DFT results

PaNI (R-3m)
functional: r2SCAN+rVV10
average Pa Bader charge: 2.24 e
average N Bader charge: -1.66 e
average I Bader charge: -0.58 e

VIn2Br6 (R3)
functional: r2SCAN+U+rVV10
electron DOS effective mass: 9.8 mₑ
effective density of states at the conduction band edge at 300 K: 7.7e+20 cm^-3
energy separation to the next conduction band of the same spin: 0.02 eV
hole effective mass: 8.7 mₑ
hole density-of-states effective mass: 9.3 mₑ
effective density of states for holes at T = 300 K: 7.1e+20 cm^-3

C10H10Br2Cl6N2Sn (P21/c)
functional: r2SCAN+rVV10
heat of formation: -0.34 eV per atom

Fe2Co (P-3m1)
functional: r2SCAN meta-GGA
ħω_p (intraband, unscreened): 6.18 eV
energy of the lowest plasmon mode: 6.99 eV
plasmonic figure of merit −ε′/ε″ at 633 nm: 0.03
total solar absorptance of an opaque surface: 38 %
daylight transmittance of a 10 nm film: 22 %
bandwidth of hyperbolic dispersion: 0.00 eV